Calculated properties

We ran AM05 on a Ba$_5$Mg$_4$In$_4$(101) slab in C2/m (slab thickness = 4.7 Å) (remark: doubtful: it includes the strain energy of another functional's geometry) and found that its surface energy per unit area is 0.64 J/m^2.
When Li₂UBr₆ (110) in C2/m (11.4-Å-thick slab) is calculated with r2SCAN+SOC (remark: doubtful: it includes the strain energy of another functional's geometry), the surface energy per unit area is 0.04 J/m^2.
When the (10-10) surface of Ti2Ni3Cu3 in R32 (7.8 Å film) is calculated with HSE06 (remark: doubtful: it includes the strain energy of another functional's geometry), the surface energy per unit area is 2.12 J/m^2.
We ran MS-B86bl on a Ga$_2$Al$_3$As$_3$Sb$_2$(100) slab in Imm2 (slab thickness = 8.3 Å) (remark: doubtful: it includes the strain energy of another functional's geometry) and found that its surface energy per unit area is 0.58 J/m^2.
When an AgCl(100) slab in P4$_2$/mnm (slab thickness = 7.1 Å) is calculated with HSE06 (remark: doubtful: it includes the strain energy of another functional's geometry), the surface energy per unit area is 0.09 J/m^2.
When a Mo$_5$Ir$_4$Rh(110) slab in P4/mmm (slab thickness = 7.7 Å) is calculated with PBEsol, the surface energy per unit area is 3.47 J/m^2.
We ran WC on the (100) surface of CaAl2Se4 in I422 (14.9 Å film) (remark: doubtful: it includes the strain energy of another functional's geometry) and found that its surface energy per unit area is 0.20 J/m^2.
We ran HSE06 on a CaZn$_2$Bi$_2$(10$\bar{1}$1) slab in P$\bar{3}$m1 (slab thickness = 10.4 Å) (remark: doubtful: it includes the strain energy of another functional's geometry) and found that its surface energy per unit area is 0.26 J/m^2.
We ran PBEsol on a Rb$_2$CdSnTe$_4$(100) slab in I$\bar{4}$2m (slab thickness = 4.4 Å) and found that its surface energy per unit area is 0.20 J/m^2.
When the (100) surface of D022 MoNi3 in I4/mmm (7.1 Å film) is calculated with PBEsol, the surface energy per unit area is 2.90 J/m^2.
When a Sr$_3$AsBi(100) slab in Pmmn (slab thickness = 7.2 Å) is calculated with r2SCAN+SOC (remark: doubtful: it includes the strain energy of another functional's geometry), the surface energy per unit area is 0.73 J/m^2.
We ran r2SCAN on a FrK$_2$As(110) slab in Fm$\bar{3}$m (slab thickness = 8.8 Å) and found that its surface energy per unit area is 0.31 J/m^2.